ScHfPt6 (Fm-3m) by r2SCAN -> calculated density 18.20 g/cm3, ΔE vs. competing phases -5 meV/atom, cohesive energy E<sub>c</sub> 6.71 eV atom⁻¹, DOS at E<sub>F</sub> 0.42 per eV per atom
trigonal Hf<sub>2</sub>PNSe (P-3m1) by r2SCAN+rVV10 -> calculated density 8.71 g/cm3, ΔE vs. competing phases 49 meV/atom, cohesive energy E<sub>c</sub> 6.49 eV atom⁻¹, DOS at E<sub>F</sub> 0.09 per eV per atom
rhombohedral YCo<sub>2</sub>Cu (R-3m) by PBEsol -> calculated density 7.91 g/cm3, ΔE vs. competing phases 10 meV/atom, DOS at E<sub>F</sub> 0.76 per eV per atom
zinc-blende strontium monoxide (F-43m) by r2SCAN+rVV10 -> calculated density 3.99 g/cm3, ΔE vs. competing phases 243 meV/atom, cohesive energy E<sub>c</sub> 5.20 eV atom⁻¹ [expt.: SrO (Fm-3m): cohesive energy = 5.2 eV per atom (atomization enthalpy at 298 K, from measured heats, thermochemical cycle); SrO (cubic, Fm-3m): density = 4.99 g/cm³ (single crystal, 300 K)]
Te2S5 (P3121) by r2SCAN+rVV10 -> calculated density 3.64 g/cm3, ΔE vs. competing phases 40 meV/atom, cohesive energy E<sub>c</sub> 2.87 eV atom⁻¹
rhombohedral Bi2Te3 (R-3m) by r2SCAN+rVV10 -> calculated density 7.59 g/cm3, ΔE vs. competing phases -64 meV/atom, cohesive energy E<sub>c</sub> 2.79 eV atom⁻¹ [expt.: density = 7.8587 g/cm³ (slightly Bi-rich), cohesive energy = 2.34 eV per atom (heats of formation)]
triclinic Si<sub>2</sub>S<sub>5</sub> (P1) by r2SCAN+rVV10 -> calculated density 2.11 g/cm3, ΔE vs. competing phases 9 meV/atom, cohesive energy E<sub>c</sub> 4.21 eV atom⁻¹
rhombohedral KSb<sub>5</sub>O<sub>12</sub> (R3m) by r2SCAN -> calculated density 5.05 g/cm3, ΔE vs. competing phases 43 meV/atom, cohesive energy E<sub>c</sub> 4.15 eV atom⁻¹
trigonal HfCuAsSe (P3m1) by r2SCAN -> calculated density 8.17 g/cm3, ΔE vs. competing phases 14 meV/atom, cohesive energy E<sub>c</sub> 4.82 eV atom⁻¹
monoclinic Zr<sub>2</sub>W<sub>3</sub>B<sub>3</sub> (P2<sub>1</sub>/m) by r2SCAN -> calculated density 12.12 g/cm3, ΔE vs. competing phases 75 meV/atom, cohesive energy E<sub>c</sub> 7.28 eV atom⁻¹, DOS at E<sub>F</sub> 0.29 per eV per atom
orthorhombic Fe<sub>2</sub>CoSn (Cmcm) by r2SCAN -> calculated density 8.52 g/cm3, ΔE vs. competing phases 187 meV/atom, cohesive energy E<sub>c</sub> 4.27 eV atom⁻¹, DOS at E<sub>F</sub> 0.44 per eV per atom
monoclinic Ba<sub>2</sub>Bi<sub>2</sub>OSe<sub>4</sub> (P2<sub>1</sub>/m) by r2SCAN -> calculated density 6.42 g/cm3, ΔE vs. competing phases 51 meV/atom, cohesive energy E<sub>c</sub> 3.87 eV atom⁻¹
monoclinic NbTe2 (C2/m) by r2SCAN+rVV10 -> calculated density 7.23 g/cm3, ΔE vs. competing phases -52 meV/atom, cohesive energy E<sub>c</sub> 4.47 eV atom⁻¹, DOS at E<sub>F</sub> 0.37 per eV per atom [expt.: density = 7.6 g/cm³]
orthorhombic Cu<sub>5</sub>Si<sub>3</sub> (Cmcm) by r2SCAN -> calculated density 6.56 g/cm3, ΔE vs. competing phases 154 meV/atom, cohesive energy E<sub>c</sub> 4.09 eV atom⁻¹, DOS at E<sub>F</sub> 0.27 per eV per atom
cubic Mg<sub>3</sub>NbFeCo (F-43m) by r2SCAN -> calculated density 4.46 g/cm3, ΔE vs. competing phases 156 meV/atom, cohesive energy E<sub>c</sub> 3.41 eV atom⁻¹, DOS at E<sub>F</sub> 0.63 per eV per atom
trigonal Cr<sub>2</sub>SnBi<sub>4</sub> (P-3m1) by r2SCAN+rVV10 -> calculated density 8.77 g/cm3, ΔE vs. competing phases 69 meV/atom, cohesive energy E<sub>c</sub> 2.95 eV atom⁻¹, DOS at E<sub>F</sub> 0.26 per eV per atom
BaLaSbO5 (P-1) by r2SCAN -> calculated density 6.41 g/cm3, ΔE vs. competing phases 55 meV/atom, cohesive energy E<sub>c</sub> 5.55 eV atom⁻¹
orthorhombic Sr<sub>2</sub>YAlO<sub>5</sub> (Pnma) by r2SCAN -> calculated density 4.54 g/cm3, ΔE vs. competing phases 44 meV/atom, cohesive energy E<sub>c</sub> 6.17 eV atom⁻¹
monoclinic Sr<sub>2</sub>ZnO<sub>2</sub>(SeO<sub>4</sub>) (P2<sub>1</sub>/c) by r2SCAN -> calculated density 4.48 g/cm3, ΔE vs. competing phases 35 meV/atom, cohesive energy E<sub>c</sub> 4.47 eV atom⁻¹
tetragonal LaGaO<sub>2</sub> (P4/nmm) by r2SCAN -> calculated density 5.82 g/cm3, ΔE vs. competing phases 212 meV/atom, cohesive energy E<sub>c</sub> 5.69 eV atom⁻¹, DOS at E<sub>F</sub> 0.10 per eV per atom
BaTe2O7 (P2/c) by r2SCAN -> calculated density 5.81 g/cm3, ΔE vs. competing phases -12 meV/atom, cohesive energy E<sub>c</sub> 4.20 eV atom⁻¹
orthorhombic ZrCrFe (Cmcm) by r2SCAN -> calculated density 6.99 g/cm3, ΔE vs. competing phases 110 meV/atom, cohesive energy E<sub>c</sub> 4.60 eV atom⁻¹, DOS at E<sub>F</sub> 0.74 per eV per atom
WSeF2 (Cmcm) by r2SCAN+U+rVV10 -> calculated density 6.53 g/cm3, ΔE vs. competing phases 186 meV/atom
Si2CO2 (Pnma) by r2SCAN+rVV10 -> calculated density 2.96 g/cm3, ΔE vs. competing phases 76 meV/atom, cohesive energy E<sub>c</sub> 6.49 eV atom⁻¹